amorphous SiO2 with 4.1 OH/nm², reaction [C8H17O3P]H* + Hf(NMe2)4 → [C8H17O3P]Hf(NMe2)3* + HNMe2 (Hf(NMe2)4 = tetrakis(dimethylamido)hafnium) at a full inhibitor layer of octylphosphonic acid (bound by OctPO3H2 + OH* → PC8H18O3* + H2O; 4.1 per nm²), surface cell area 1.45 nm² by HSE06-D3(BJ)//r2SCAN+rVV10 (remark: not checked against measurements; a product has no bond to the surface, and might desorb; one patch of a glass that a learned potential made; the slab has a lower form) => reaction energy before product desorption, relative to the separated reactants 1.34 eV
bare Ru(10-10), reaction MoCl5 → MoCl4* + Cl*, 0.92 nm² cell by rev-vdW-DF2//r2SCAN+rVV10 (remark: not checked against measurements; its electronic state is in doubt; r2SCAN+rVV10's magnetism here may be an artefact) => reaction energy before product desorption, relative to the separated reactants -7.62 eV